Simulation summary

[r²SCAN + SOC] Sc2O2Se [P63/mmc]: σ/τ at zero doping and T = 600 K = 1.2e-05 ×10¹⁸ per Ω m s
[r²SCAN with HSE06 band edges] BaGe₄O₉ (barium tetragermanate) [P321], Sb at the Ge position, under growth conditions most conducive to the defect, on the 1a site at (0, 0, 0): E_form (E_F at midgap) = -0.53 eV
[DFT-r2SCAN] tetragonal strontium magnesium tungstate, absolute temperature 300 K: Λ_median of heat-carrying phonons = 1.4 nm, median speed of heat-carrying phonons = 2.3 km/s, median τ_ph (heat carriers) = 0.65 ps
[r²SCAN with HSE06 band edges] Ba₃N₈O₆P₆ [P-3], Sm at the Ba position, site 1a: 0 0 0 (remark: 4f levels left out): (-/3-) level's depth below the conduction band minimum = 1.89 eV
[DFT-r2SCAN] AlCa₂O₆Os [P2₁/c]: principal EFG component V_zz at the Os site = -1.81 ×10²¹ V/m², EFG asymmetry parameter η at the Os site = 0.44, Os quadrupolar coupling constant C_Q (absolute value) = 37.7 MHz, Os NQR frequency ν_NQR (highest line) = 19.5 MHz
[r²SCAN with HSE06 band edges] Al₁₇N₃O₂₁ [P1], C at the O position, site 1a: 0.15 0.9 0.17 (remark: further charges may be stable): (-/2-) level relative to the valence band maximum = 3.65 eV, (-/2-) level's depth below the conduction band minimum = 2.22 eV
[DFT-r2SCAN] Au₂SnSr₂ [C2/c]: Au quadrupolar coupling constant C_Q (absolute value) = 535 MHz, Au NQR frequency ν_NQR (highest line) = 272 MHz
[r²SCAN + SOC] CoCrP₂ [Pmn2₁]: MCA constant = 0.21 MJ/m³, magnetic anisotropy energy (MAE) = 0.066 meV per magnetic atom, anisotropy field B_a = 1.1 T, hardness parameter κ = 1.01
[revTPSS] ZnSb2O6 [P42/mnm]: a-axis length = 4.709 angstrom, lattice constant c = 9.359 angstrom [experiment: a = 4.67, c = 9.24 Å (ordoñezite)]
[r²SCAN with HSE06 band edges] antiperovskite BiMg₃N, interstitial Bi (remark: further charges may be stable): zero-phonon line for electron capture in charge state 0 = 0.68 eV, relaxation energy E_rel (electron capture, initial charge 0) = 0.22 eV, mean phonon energy E_ph for capture of an electron by the 0 charge state = 25 meV, emission maximum assuming radiative electron capture by a center of charge 0 = 0.46 eV, PL FWHM (300 K, electron capture, initial charge 0) = 0.26 eV
[r²SCAN + SOC] Fe₂Ga [Pnma]: m_orb(Ga) for M ∥ a = -0.002 μ_B, orbital magnetic moment of gallium with spins along c = -0.001 μ_B
[r²SCAN with HSE06 band edges] AcSF [P4/nmm], Ce on Ac's site, in the growth that favours it most: E_form (E_F at midgap) = 0.15 eV
[r²SCAN with HSE06 band edges] O₈Sn₃Ti [Immm], Nb at the Ti position, in the growth limit that most favours this defect (remark: further charges may be stable): ΔE_f(q = +1) with the Fermi energy at the VBM = -2.83 eV, ΔE_f(q = 0) with the Fermi energy at the VBM = 0.22 eV
[r²SCAN with HSE06 band edges] ordered Mg₀.₅Zn₀.₅O [R-3m], Gd at the Zn position (remark: 4f levels left out): (+/0) level relative to the valence band maximum = 4.45 eV, (+/0) level's depth below the conduction band minimum = 0.02 eV
[HSE06 + SOC] Cu₂GeHgS₂Te₂ [Fmm2]: thermoelectric power of the undoped crystal at 300 K = -287 μV K⁻¹, thermoelectric power of the undoped crystal at 600 K = -187 μV K⁻¹, thermoelectric power of the undoped crystal at 900 K = -144 μV K⁻¹
[r²SCAN+rVV10 shifted to the HSE06 gap] AgGa₄S₇ [Pmn2₁]: coefficient of direct absorption for 589 nm light = 5.4 per μm
[r²SCAN+rVV10] C18H15F4IrNO [P-1], 193Ir Mössbauer spectrum: ΔE_Q(Ir) = 4.05 mm/s, principal EFG component V_zz at the Ir site = 25.2 ×10²¹ V/m², EFG asymmetry parameter η at the Ir site = 0.50
[r²SCAN with HSE06 band edges] CaBi6V4O20 [P-1], Ca on Bi's site, site 2i at 0.42 0.79 0.07 (remark: further charges may be stable): (+/-) level relative to the valence band maximum = 0.27 eV
[r²SCAN+rVV10 shifted to the HSE06 gap] PtAuCl4 [P-1]: coefficient of direct absorption for 589 nm light = 14 per μm
[DFT-r2SCAN] CaPtGe [Imm2]: principal EFG component V_zz at the Pt site = 24.6 ×10²¹ V/m², EFG asymmetry parameter η at the Pt site = 0.03
[r²SCAN with HSE06 band edges] CuNb₁₃O₃₃ [C2/m], Cl at the O position, most favourable growth environment for this defect, position 4i, (x, y, z) = (0.2, 0, 0.53) (remark: further charges may be stable; By its imaginary polar vibration the perfect crystal would distort at 0 K, and these numbers are for the undistorted form): ΔE_f(q = +1) with the Fermi energy at the VBM = 0.54 eV, ΔE_f(q = 0) with the Fermi energy at the VBM = 2.51 eV
[r²SCAN+rVV10] ScPd₃(111) on SiO₂(101) (I-42d) (remark: this method failed a lab check: work of separation): interfacial work of separation = 1.30 J/m²
[r²SCAN with HSE06 band edges] Nb₃O₂₄Sc₁₁ [P1], Nb-on-Sc antisite, under growth conditions most conducive to the defect, on the 1a site at (0.18, 0.36, 0.88) (remark: further charges may be stable): ΔE_f(q = +2) with the Fermi energy at the VBM = -7.13 eV, ΔE_f(q = +1) with the Fermi energy at the VBM = -3.25 eV, ΔE_f(q = 0) with the Fermi energy at the VBM = 0.94 eV
[r²SCAN + SOC] 2H-CuFeO2 [P63/mmc]: orbital magnetic moment of iron with spins along c = 0.024 μ_B, m_orb(Fe) for M ∥ a = 0.017 μ_B